Calculated properties

1. La2LuY3Bi6 (C2/m): r2SCAN ΔEf -1.15 eV atom⁻¹
2. TiTa4 (R-3m, rhombohedral): HSE06 average DOS within approximately ±0.2 eV of the Fermi level 1.065 states/eV per atom
3. K2Na2Cu4Te3Se (Cm, monoclinic): PET-OMAD-S+D3(BJ) (machine-learned potential) compression modulus 40 GPa
4. Cs2CaBrClI2 (Immm, orthorhombic): HSE06 (remark: doubtful: it includes the strain energy of another functional's geometry) mixing enthalpy with respect to I4/mmm Cs2CaCl2I2 and I4/mmm Cs2CaBr2I2 0.397 meV/atom
5. YSeH (P63/mmc): PBEsol volume 16.1 Å^3/atom
6. Cu2Ag2In (Cm, monoclinic): LDA (remark: doubtful: it includes the strain energy of another functional's geometry) ΔEf 0.04 eV atom⁻¹
7. NbNiGe (P63mc): PBEsol volume 14.1 Å^3/atom
8. CdMg3ZnS2Te3 (Cm, monoclinic), -1.6% (001) biaxial strain: r2SCAN (remark: without LO-TO splitting) highest-frequency Γ mode without LO–TO splitting 353 cm⁻¹